First-principles data

Q: What does hybrid DFT (HSE06) give for Fe on Ga's site next to Hf on Ga's site in beta-Ga2O3 (space group C2/m) (charge +1, spin 5/2, on the Ga site with 6 O at a mean 2.00 Å and the Ga site with 6 O at a mean 2.00 Å, about C1 symmetry, nucleus: O with 2 Ga at 1.84 Å and 1 Fe at 1.96 Å, 1.96 Å from the atom with the most spin)?
A: The net p-electron spin within the atom's projector augmented-wave sphere is 0.086 electrons.

Q: What does HSE06 on r2SCAN geometries give for heavily Cd-doped GaAlAs2 (P-4m2) with 6.25% substitution on the Al sublattice (6.8×10²⁰ cm⁻³) (chemically ordered alloy, periodic neutral impurities, r2SCAN lattice of the undoped host, spin-orbit coupling neglected) (remark: this method missed its lab check)?
A: The theoretical doping-induced band gap change between the host-like band edges is -0.108 eV.

Q: What does optB88-vdW//rev-vdW-DF2 give for the reaction HI* → H* + I* on Ru(0001) precovered with 1.9 chd per nm² (1.59 nm² cell, chd: 1,3-cyclohexadiene) (remark: the same calculation in rev-vdW-DF2 missed its lab check on clean surfaces' barriers; the saddle is mainly another motion than the bond's breaking; the top lies below the separated reactants or products)?
A: The forward activation barrier from the adsorbed reactant is -0.10 eV and the reverse activation energy relative to the separately adsorbed products is 2.24 eV.

Q: What does r2SCAN+rVV10 give for a free-standing (10-10) film of 4 cation layers cut from hexagonal (P-3m1) La2O3 (indexed on a 3.9 × 3.9 × 6.1 Å cell, 2×1 cell, with 5 H2O taken up on each face per 48 Å² cell) (remark: this method missed its lab check)?
A: The surface energy γ (mean of both faces, relative to the crystal and free H2O at 0 K) is -1.15 J m-2.

Q: What does r2SCAN ΔSCF on HSE06 geometries give for an O atom (bonded to 2 Zn at 1.97 to 2.04 Å and 1 In at 2.05 Å; 2.8 Å from the defect's centre; 5.5 Å into the amorphous InGaZn4O7 from the interface) at an O vacancy (charge +2; 5.5 Å into the amorphous InGaZn4O7 from the interface) in a stack of a-HfO2/a-InGaZn4O7 stack (remark: atoms' shifts narrowly missed their lab check; one small model of the interface; includes a wider rearrangement of the stack)?
A: The O 1s CLS vs. mean BE inside defect-free a-InGaZn4O7 is 0.26 eV.

Task: estimate the DFT (PBEsol) result for the band of the Hf-O stretch of OH bonded to two Hf (one mode per cell) at the reacting site before the step O-MoF5* + H2O → O-MoF4(OH)* + HF (earlier: MoF6 binds at O-H and loses F as HF) on hydroxylated m-HfO2(-111) with 2.3 terminal and 2.3 bridging OH groups per nm² (slab model with a cell area of 1.3 nm²) (remark: not checked against measurements; other bonds also changed, which the equation doesn't show; less sure, as it couples to atoms that were held).
Answer: IR band intensity per simulation cell (electric field along the surface normal) 0.6 km/mol

Q: What does r2SCAN-D4/SMD//B3LYP-D4 with no outer waters give for the aqueous complexation of [Zr(OH)2(H2O)6]²⁺ by C3H6O3 yielding [Zr(C3H4O3)(H2O)6]²⁺ + 2 H2O (ligand, in any protonation state: L-lactate) (remark: not checked against measurements, and ωB97M-V/SMD's mean absolute error on binding constants is 9.3 log units)?
A: The log10 equilibrium constant (25 °C) is 5.7.

Q: What does DFT (r2SCAN) give for interstitial O in amorphous InGaZnO4 of low density (5.53 g/cm³) (at a site where it rests at charge 0 as a peroxide ion, with O bonded to Ga at 1.87 Å, Zn at 1.95 Å, and O bonded to Zn at 1.96 Å, Zn at 2.19 Å) (remark: a learned potential made the glass; not checked against measurements, and a related check on crystals missed; one site in one model; includes a lasting rearrangement of the glass)?
A: The (0/2-) charge transition level above the VBM is 0.11 eV.

Task: estimate the harmonic transition-state theory on optB88-vdW//rev-vdW-DF2 result for SiCl4* → SiCl3* + Cl* on Co/Si-terminated CoSi(100) with 3.4 preadsorbed PF3 per nm² (periodic surface cell of 1.17 square nanometres) (remark: the same calculation in rev-vdW-DF2 missed its lab check on clean surfaces' barriers; any barrier to entering the layer is left out; DFT didn't follow the whole path; may be too fast, as any rise to the separated fragments isn't counted).
Answer: base-10 logarithm of the reaction probability per incident gas molecule at 300 °C, if not blocked by the layer -1.6

Q: What does PBEsol ΔSCF on r2SCAN geometries give for F on O's site next to a vacancy of Be in wurtzite BeO (space group P63mc) (charge -1, atom: Be with 3 O at 1.60 to 1.63 Å and 1 F at 1.68 Å, 1.7 Å from the defect) (remark: such values missed their lab check, which had only other elements)?
A: The ΔBE(Be 1s) vs. defect-free bulk is 0.25 eV.

Q: What does hybrid DFT (HSE06) give for interstitial fluorine (F_i) in zinc-blende ZnTe (lowest-energy state along the hop path) (remark: not checked against measurements)?
A: The lowest principal value of the force dipole tensor at defect charge q = -1, Fermi level at the top of the valence band (positive when it dilates the crystal) is 0.6 eV, the intermediate principal component of the defect elastic dipole in charge state -1, Fermi energy at the valence-band maximum, positive for a defect that expands the host is 0.6 eV and the largest principal value of the elastic dipole tensor in charge state -1 with the Fermi level at the VBM (positive for lattice expansion) is 1.8 eV.

Q: What does hybrid DFT (HSE06) give for Mg on Si's site next to P on C's site in 4H-SiC (space group P63mc) (on the quasi-cubic site of C and the quasi-cubic site of Si, net spin 3 μB at charge +2 and 2 μB at charge +1) (remark: the spin is unsure; such energies were too low in their lab check)?
A: The Eem for electron capture at q = +2 (vertical, if radiative) is 2.69 eV and the vertical optical ionization energy, hole to the valence band, initial charge state +2 is 0.45 eV.

Task: estimate the DFT (r2SCAN) result for an O atom (bonded to 4 In; 2.64 Å from the defect) at an O vacancy holding two H (charge 0; as two H on metals; the missing O was bonded to 4 In; nearest metals In at 2.1 Å, In at 2.2 Å, In at 2.3 Å, In at 2.4 Å and Ga at 3.2 Å) in amorphous mixed oxide of indium, gallium and zinc in the atomic proportions 4:1:1 (remark: not checked against measurements; a learned potential made the glass; with the core hole its sign may differ).
Answer: initial-state contribution to the O 1s binding energy shift from the average over O atoms in the defect-free film 0.10 eV and defect-induced initial-state shift in the O 1s binding energy of the same atom 0.16 eV

Q: What does optB88-vdW//rev-vdW-DF2 give for the reaction H2* → 2 H* on Al-terminated γ-TiAl(110) precovered with 13.9 N per nm² (periodic surface cell of 1.37 square nanometres) (remark: the same calculation in rev-vdW-DF2 missed its lab check on clean surfaces' barriers; the surface itself rearranges; the layer rearranges into a lower form than its reference; an adsorbed state may be short-lived; the layer has a lower arrangement that the search missed; counts from the reactant's rearranged layer; the top may be too high, as its layer is in a higher form than the reactant's; may include a further rebuilding of the surface; a lower path may have been missed)?
A: The forward activation barrier from the adsorbed reactant is 0.55 eV.

Q: What does DFT (r2SCAN) give for H interstitial in an amorphous Sn-Zn mixed oxide (Sn:Zn = 1:1 by moles of metal) (number of atoms: 155, sample index: 6, Fermi level: CBM, reference: ½H2) (remark: a learned potential made the glass; not checked against measurements; the trap may ionise in a larger cell; includes a lasting rearrangement of the glass)?
A: The ΔEf of OH adjacent to two trapped electrons at its lowest-energy site (q = -1) is 0.84 eV.

Q: What does r2SCAN molecular dynamics give for one impact of a neutral 25 eV Ar atom on clean TiN(100) surface (polar angle 0°, aim offset 0.1 Å from the middle of the largest open gap between the top atoms, incoming line 1.40 Å from N (top) and 1.58 Å from N (top), 0 K substrate) (remark: one trajectory, not a mean)?
A: The maximum depth d_max of Ar below the topmost host atom (negative above it) is -0.45 Å, the r_min(projectile–N) over the trajectory is 1.93 Å, the r_min(projectile–Ti) over the trajectory is 1.81 Å, the maximum recoil energy of any Ti target atom is 4.01 eV and the maximum recoil energy of any N target atom is 2.30 eV.

Task: estimate the transition-state theory on PBEsol result for a single Zn adatom on Pd(111) (remark: the same calculation in r2SCAN+rVV10 missed its lab check on barriers).
Answer: jump rate per path along the easiest diffusion direction at 25 °C 1.5e+10 s⁻¹ and jump rate per path along the easiest diffusion direction at 100 °C 4e+10 s⁻¹

Q: What does r2SCAN on r2SCAN+rVV10 geometries give for the reaction Ti-O + HCl → Ti-Cl + H-O of one molecule with one Ti-O bond in a-SrTiO3 (single site picked for low TS energy, d(Ti–O) = 1.8 Å, attacked Ti coordination 5 O, leaving O coordination 2 Ti + 1 Sr, angles to the bond at that O = 95°, 143°) (remark: the same calculation in r2SCAN+rVV10 missed its lab check on reaction energies; a learned potential made the glass; other bonds change too; the search is unsure in glasses with a metal; the molecule falls apart with no barrier; the attacked bond doesn't fully break)?
A: The reaction energy ΔE referenced to the isolated molecule and the bare glass, negative if favorable is -1.03 eV.

Task: estimate the DFT (r2SCAN) result for an O atom (bonded to 3 In and 1 Zn; 3.06 Å from the defect) at interstitial H (charge -1; as H on metal; nearest metals Zn at 1.7 Å, In at 1.8 Å, In at 2.8 Å, In at 2.8 Å and Ga at 3.4 Å) in amorphous mixed oxide of indium, gallium and zinc in the atomic proportions 3:1:2 (remark: such values missed their lab check; a learned potential made the glass; usually not the lowest form at this charge; the sign means little, as η is near 1).
Answer: electric quadrupole coupling constant C_Q of the O-17 nucleus -1.76 MHz and ηQ 0.95

Q: What does DFT (r2SCAN) give for a Ga atom (with a share of the trapped electrons; neighbours O at 1.89, 1.93 and 1.94 Å; nearest metal Zn at 2.36 Å; 2.61 Å from the defect) at interstitial H (charge -1; as a hydroxyl; nearest metals Zn at 2.4 Å, Ga at 2.4 Å, Ga at 2.6 Å, Ga at 2.8 Å and Zn at 3.1 Å) in amorphous mixed oxide of indium, gallium and zinc in the atomic proportions 1:3:6 (remark: not checked against measurements; a learned potential made the glass; metals trap two of the electrons, and in HSE06 such forms are almost never as stable as charge +1; without the cell's charged background, about 0.2 eV higher per unit of positive charge; with the core hole its sign may differ)?
A: The initial-state contribution to the Ga 1s binding energy shift from the average over Ga atoms in the defect-free film is -0.11 eV and the defect-induced initial-state shift in the Ga 1s binding energy of the same atom is -0.62 eV.

Q: What does r2SCAN with half a core hole give for an O atom (neighbours Zn at 1.87 Å (which has 3 O), Zn at 1.96 Å (4 O), Zn at 1.97 Å (5 O), In at 2.26 Å (5 O); 2.96 Å from the defect) at an O vacancy (charge +2; the missing O was bonded to 1 Ga and 2 Zn; nearest metals Zn at 2.4 Å, Zn at 2.5 Å, Ga at 3.0 Å, Zn at 3.1 Å and Ga at 3.3 Å) in amorphous mixed oxide of indium, gallium and zinc in the atomic proportions 1:1:2 (1 eV broadening, energies calibrated against the measured ZnO peak) (remark: such values missed their lab check; a learned potential made the glass)?
A: The O K-edge absorption onset at a cross section of 0.25 Mb is 531.69 eV, the center of gravity of the O K-edge absorption from 528 to 548 eV is 539.11 eV, the X-ray absorption peak energy Ep (O K edge, 1st of 4 peaks) is 535.8 eV, the energy position of oxygen K-edge XANES peak 2 of 4 is 539.4 eV, the oxygen K-edge NEXAFS peak position (3rd peak out of 4) is 544.1 eV and the 4th peak energy in O K-XANES (of 4 peaks) is 547.5 eV.

Task: estimate the CCSD(T)//ωB97X-D3(BJ) result for the gas-phase dissociative electron attachment e⁻ + AcOnBu → CH3CH2CH2CHOC(O)CH3 + H⁻ (parent molecule: butyl acetate) (remark: not checked against measurements).
Answer: thermochemical reaction threshold ΔE(0 K) 3.45 eV

Q: What does DFT (PBEsol) give for Ir on Ta's site in rock-salt TaC (space group Fm-3m) (remark: not checked against measurements)?
A: The V_rel is -0.9 Å³, the strain derivative of the formation energy under tensile biaxial strain in the (001) plane is 31 meV/% and the ∂E_form/∂ε for [100] uniaxial loading with free lateral relaxation, tensile strain positive is 13 meV/%.

Q: What does ωB97M-V/SMD//B3LYP-D4 give for the wet-etch step in which aqueous HF2⁻ breaks the Ge-O bond of the GeO2 cluster model Ge(OH)F2-OGe(OH)3 (explicit solvation by 3 further H2O, 1 mol dm⁻³ etchant, associative mechanism as an alternative to the lowest route found) (remark: this method missed its lab check)?
A: The ΔG‡(25 °C, largest rise from reactants or any earlier minimum) is 39.0 kJ mol⁻¹.

Q: What does DD-PBE0 on r2SCAN geometries give for Ir interstitial in hydrogenated amorphous silicon carbonitride (a-SiCN:H, 21 at.% H) (mean of per-cell minimum-energy sites) (remark: not checked against measurements; the glass is a bond-switching model; the guest binds to a flaw of the glass in some cells; an electronic state is unsure)?
A: The (3+/2+) charge transition level above the VBM is 0.57 eV and the (2+/1+) charge transition level above the VBM is 0.63 eV.

Q: What does r2SCAN+rVV10 give for a shorted metal-ferroelectric-metal structure of Pca2_1 Hf0.5Zr0.5O2(001) with O-terminated RuO2(100) as top and bottom electrodes (8 cation planes thick, ordered alloy, rutile RuO2 strained to fit the film, abrupt single-domain model, polarization counted from cubic fluorite, with 1/2 H added for each outermost cation at its top interface, polarized away from the top interface, at the interface that the polarization points away from) (remark: not checked against measurements; the film reconstructed here)?
A: The areal density of O-H bonds is 3.8 per nm², the shortest length of O-H bonds is 0.99 Å and the mean length of O-H bonds is 0.99 Å.

Task: estimate the PBE0-D3(BJ) on r2SCAN+rVV10 geometries result for the reaction P-O + HBr → P-Br + H-O of one molecule with one P-O bond in BPSG (Si28B6P4O75 model, Si:B:P = 14:3:2) (single typical site, bond length 1.58 Å, target P coordination: 4 O, leaving O coordination: 1 B and 1 P, angle to the bond at O: 140°) (remark: the glass is a bond-switching model).
Answer: theoretical HOMO–LUMO gap at Γ of the initial molecule-free cell 7.81 eV, theoretical Γ-point band gap of the supercell in the pre-reaction complex 6.18 eV and theoretical supercell band gap at Γ in the product state 7.47 eV

Q: What does harmonic transition-state theory on rev-vdW-DF2 give for MoBr4(a) → MoBr3(a) + Br(a) on the Mo(110) surface with a preadsorbed hydrogen density of 10.7 atoms/nm² (periodic surface cell of 1.12 square nanometres) (remark: this method missed its lab check on clean surfaces' barriers; any barrier to entering the layer is left out; may be too fast, as any rise to the separated fragments isn't counted)?
A: The base-10 logarithm of the reaction probability per incident gas molecule at 300 °C, if not blocked by the layer is 0.0.

Task: estimate the HSE06-D3(BJ)//r2SCAN+rVV10 with a ωB97M-V cluster correction result for the etch step (*O)3SiF + CH3F(g) → (*O)2SiF2 + *OCH3 (CH3F breaking the Si-O back bond) on amorphous SiO2 with a surface F coverage of 4.1 nm⁻² (cleavage of the 1.61 Å bond of the Si initially coordinated by F at 1.56 Å and O at 1.61, 1.62 and 1.64 Å, cell area 1.45 nm²) (remark: not checked against measurements; one patch of a glass that a learned potential made; one site of one small amorphous model; other bonds change too; the surface is metastable, as it has a lower form).
Answer: energy of the product state with respect to the non-interacting reactants 0.68 eV

Q: What does r2SCAN+rVV10 give for one Ta atom on free-standing monolayer 1H-MoTe2 with O in place of one Te of the upper face (where it lands from above) (remark: this method missed its lab check)?
A: The height relative to the layer mid-plane (negative below) is 0.05 Å.

Task: estimate the r2SCAN-D4/SMD//B3LYP-D4 with no outer waters and a literature proton hydration energy result for the aqueous half-reaction [As(C6H4O2)(OH)4]⁻ + 2 e⁻ ⇌ [AsO2(C6H4O2)]³⁻ + 2 H2O (ligand, in any protonation state: catecholate) (remark: the same calculation in ωB97M-V/SMD missed its lab check; the method's mean absolute error on like measurements is 0.26 V).
Answer: standard redox potential (vs. SHE) -0.97 V

Task: estimate the r2SCAN+rVV10 result for initially bare Al(100), after adsorbing 3.1 Br per nm² (1.27 nm² cell) (remark: a rebuilt layer, which a real surface needn't reach).
Answer: mean net atomic charge (Bader) before modification, surface Al that gains 1 added Br neighbors 0.00 e, q_Al from Bader analysis, averaged over surface Al with 1 bonded added Br, after modification 0.29 e, average backbond length to Al before the modification for surface Al bound to 1 of the added Br (intact backbonds only) 2.841 Å and mean Al–Al back-bond length after modification, intact back bonds of surface Al bonded to 1 added Br 2.810 Å